Ge2HfNbO6 in I4mm (at 6 GPa) was studied in PBEsol, where its near-Fermi-level density of states (DOS, window half-width ≈ 0.2 eV) equals 0.254 states/eV per atom.